Computed values

According to GGA-PBE, YAlO3 in I4/mcm has a CBM effective mass of 0.66 mₑ.

According to GGA-PBE, the sodium strontium tin oxide Na2SrSnO4 in No. 187 (+1.6% uniaxial strain along [0001], other dimensions held) has a CBM effective mass of 0.44 mₑ.

At the DFT-LDA level, CaMg2Bi2 in P-3m1 (+3% uniaxial strain along [0001], other dimensions held) shows a CBM effective mass of 0.04 mₑ.

At the AM05 level, Ge3SiO8 in No. 65 shows a CBM effective mass of 0.26 mₑ.

According to GGA-PBEsol, the hafnium zirconium oxide HfZr3O8 in No. 38 (-3% biaxial strain in the (001) plane, other dimensions held) has a CBM effective mass of 0.83 mₑ.

According to r²SCAN, the mercury tin fluoride Hg2SnF6 in No. 162 has a CBM effective mass of 0.44 mₑ.

According to WC, the silver lead oxide Ag2PbO2 in No. 15 (-1% uniaxial strain along [100]) has a CBM effective mass of 0.44 mₑ.

At the GGA-PBEsol level, the scandium aluminum indium nitride Sc3Al2InN6 in No. 12 shows a CBM effective mass of 0.27 mₑ.